At the r2SCAN+rVV10 level, the reaction La-O + CH3OH → La-OCH3 + H-O of one molecule with one La-O bond in amorphous La2Si2O7 (at one 2.51 Å bond picked as typical, with the attacked La bonded to 7 O, and the leaving O to 1 Si and 2 La at angles of 97° and 136° to the bond, before the molecule comes) (remark: a learned potential made the glass) shows a q$_{Bader}$(attacked La) of 2.21 e and a Bader charge of the leaving oxygen of -1.54 e.